Simulation summary

| formula | space group | functional | formation energy [eV/atom] |
|---|---|---|---|
| HfNbBi2 | #38 | r2SCAN+D4 | -0.10 |